First-principles data

We ran r2SCAN meta-GGA on half-Heusler ScAuSn and found that its magnetic moment per atom is 0.00 μB/atom.

When YTh$_{3}$ [R-3m] is calculated with GGA-PBEsol, the min ω$_{opt}$(Γ) is 37 cm-1, the frequency of the highest optical mode at q = 0 neglecting LO–TO splitting is 123 cm-1 and the Y vibrational wavenumber (in phase with its own images) is 75 cm-1.

We ran DD-r2SCANH with spin-orbit coupling on NaMg$_{2}$InS$_{4}$ [Cmmm] and found that its calculated band gap is 3.63 eV.

When MgGa$_{2}$Te$_{2}$S$_{2}$ [R-3m] is calculated with r2SCAN+rVV10, the density is 4.42 g cm⁻³ and the cohesive energy of the solid is 3.59 eV per atom.

We ran r2SCAN meta-GGA on Li3MgPb4 [Im-3m] and found that its intrinsic resistivity at 300 K is 16.6 μΩ·cm.

When PbThV$_{2}$O$_{8}$ [I-4m2] is calculated with r2SCAN meta-GGA, the magnetic moment per atom is 0.00 μB/atom.

When Re$_{4}$Tc [P6$_{3}$/mmc] is calculated with r2SCAN meta-GGA, the density is 19.11 g cm⁻³, the cohesive energy of the solid is 7.25 eV per atom and the DOS at the Fermi level is 0.753 per eV per atom.

We ran r2SCAN meta-GGA on ZnCr4B4 [Immm] and found that its bulk modulus K is 207 GPa.

When NaDyPb2 [P4/mmm] is calculated with r2SCAN meta-GGA, the density is 8.79 g cm⁻³, the energy relative to the most stable decomposition products is 35 meV atom⁻¹ and the DOS at the Fermi level is 0.34 per eV per atom.

We ran r2SCAN+rVV10 on scheelite-type HfGeO$_{4}$ and found that its density is 8.50 g cm⁻³, its energy relative to the most stable decomposition products is -20 meV atom⁻¹ and its cohesive energy of the solid is 6.59 eV per atom.

We ran r2SCAN+rVV10 on Cs2Ti3O7 [C2/c] and found that its E$_{form}$ is -3.02 eV per atom.

We ran r2SCAN meta-GGA on In2GaAlO6 [P-6m2] and found that its cell volume per atom is 11.2 A^3/atom.